## ordered zinc blende SiGe (F-43m), migration of the Fe interstitial, q = 0, unpaired electrons: 2
r2SCAN results
remark: The search reached its limit of time before it had tried every likely hop, so a lower path is likelier than usual
migration barrier (in all three dimensions): 0.81 eV

## triclinic LuMoO4Br (001) surface (P-1), O termination above Br and Mo, from the bulk band edges
r2SCAN results
electron affinity: 6.05 eV

## tetragonal Sr3Te2S (I4/mmm), I at the Te position
HSE06 results
remark: further charges may be stable
transition level above valence band (+1/0): 2.48 eV
transition level below conduction band (+1/0): 0.03 eV

## monoclinic Li3BO3 (P21/c), Co at the Li position, 4e site (0.01, 0.23, 0.48)
r2SCAN with HSE06 band edges results
transition level above valence band (-1/-2): 6.64 eV
transition level below conduction band (-1/-2): 0.63 eV